Computed values

PdIr₃Sr₂Ge₄ (space group P4̄m2, No. 115), 193Ir Mössbauer spectrum; r²SCAN; average isomer shift relative to Ir metal: 0.50 mm/s